Formula, Case, Theory, Remark, Result
gaseous BCl(NMe2)2, name: chlorobis(dimethylamino)borane, ωB97M-V//ωB97X-D3(BJ), -, contribution of nitrogen 2p atomic orbitals to the molecular orbital that loses an electron on vertical ionization 76 %; contribution of hydrogen 1s atomic orbitals to the molecular orbital that loses an electron on vertical ionization 18 %; r.m.s. radius of the orbital that loses an electron on vertical ionisation 2.0 Å
O interstitial in an electrode/dielectric/electrode stack of (010)-oriented monoclinic HfO₂ between Pt(111), "electrode side of interface 1, 2.9 Å from the interface, 9.4×10¹³ /cm²", PBEsol, one site in one model; not checked against measurements, E_f at the electrode's EF (O₂ molecule reference) 1.09 eV
gas-phase dissociative ionization e⁻ + AsMe2Ph → AsMe2⁺ + Ph + 2 e⁻, -, r2SCAN-D4//ωB97X-D3(BJ), not checked against measurements, reaction threshold energy from thermochemistry at 0 K 10.91 eV
wurtzite GaN doped with 8.33% In on the cation sites, "fully relaxed, single Ga₄₄In₄N₄₈ SQS", HSE06, not checked against measurements, c-axis longitudinal speed of sound under open-circuit conditions 7.90 km s⁻¹
amorphous TiO2 with 4.1 OH per nm², "reaction O-H* + Ru(EtCp)2 → O-Ru(EtCp)* + EtCpH (Ru(EtCp)2 = bis(ethylcyclopentadienyl)ruthenium) at a full inhibitor layer of butanethiol (bound by BuSH + OH* → C4H9S* + H2O; 2.7 per nm²), less one molecule per cell,, 1.46 nm² cell", rev-vdW-DF2//r2SCAN+rVV10, not checked against measurements; one patch of a glass that a learned potential made, "transition-state energy relative to the separated reactants 1.26 eV; ETS − EIS, with the adsorbed state as initial state (IS) 2.00 eV; ΔE‡ shift of the TS level by the inhibitor (inhibited − uninhibited, best site on each) 0.81 eV; E(adsorbed products) − E(separated reactants) -0.28 eV; ΔE_rxn (separated reactants → separated products) 1.25 eV"
atomic boron (one atom) on a freestanding monolayer h-BN nanosheet with a single N-site vacancy, "the relaxed defect's two sides differ, and one is called the upper", HSE06-D3(BJ) on r2SCAN+rVV10 geometries, barely checked against measurements, "BE at the most stable site (vs. gas-phase atom, positive if bound) 7.24 eV; energy relative to an adatom on the pristine sheet (at its deepest site) -6.65 eV"
interstitial N₂ in amorphous In-Zn-O (In:Zn = 2:1), "EF = E_CBM, with respect to N₂(g), site bordering a void, geometry at charge 0: N₂ molecule, both N atoms without metal bonds", DD-PBE0, a learned potential made the glass; not checked against measurements; without dispersion; one site in one model, "E_form, charge state 0 1.42 eV"
clean TiN(100), "C atom (in C2H6N; bonded to 3 H and N; one of 2 alike) of reacted Sn(NMe2)4 (split into C6H18N3Sn (on Ti) and C2H6N (on Ti)), surface coverage 0.86 nm⁻²", r2SCAN on r2SCAN+rVV10 geometries, other products may be lower, C Bader charge (ground state) 0.38 e; Bader charge of C with the core hole (hole charge included) -0.77 e; increase in the adsorbate's Bader electron population with the core hole (an overestimate of the charge transfer) 0.51; initial-state ΔBE(C 1s) range across like atoms (max − min) 0.07 eV
bare Ru(0001) surface, "tricarbonyl(1,3-cyclohexadiene)ruthenium adsorbed on a full inhibitor layer of trimethoxy(propyl)silane (bound by Si(nPr)(OMe)3 → SiC6H15O3* + ½ H2; 1.9 per nm²), less one molecule per cell,, A = 1.57 nm² per cell", optB88-vdW//r2SCAN+rVV10, not checked against measurements, non-dissociative adsorption energy (negative if bound) -1.19 eV
amorphous Al₂O₃ with 7.2 OH/nm², "reaction HBpin → B(pin)* + H* (HBpin = pinacolborane), 1.11 nm² surface unit cell, gas-phase pressure of 10 Pa", transition-state theory on HSE06-D3(BJ)//r2SCAN+rVV10, r2SCAN+rVV10 missed its lab check on sticking probabilities; includes a surface proton's move; one patch of a glass that a learned potential made; the slab has a lower form; with estimated vibrations, "log10 k_fwd (k_fwd in s⁻¹, adsorbed reactant) at 250 °C 4.4"
elementary step CH₂CH* → CH₂* + CH* on Si-terminated IrSi(011) (b < a < c setting), -, harmonic transition-state theory on optB88-vdW//rev-vdW-DF2, the same calculation in rev-vdW-DF2 missed its lab check on barriers, "200 °C forward rate constant, log10(k/s⁻¹) -2.5; 300 °C forward rate constant, log10(k/s⁻¹) 0.2; 400 °C forward rate constant, log10(k/s⁻¹) 2.2; log10 of the reverse reaction rate per site in s⁻¹ at unit coverages and 300 °C 7.6"
gaseous Hf(CF3)(OMe)3, name: trimethoxo(trifluoromethyl)hafnium, r2SCAN-D4//ωB97X-D3(BJ), not checked against measurements; the ion is at best metastable; a dipole-bound anion wouldn't show in this basis, EA_adiab 0.09 eV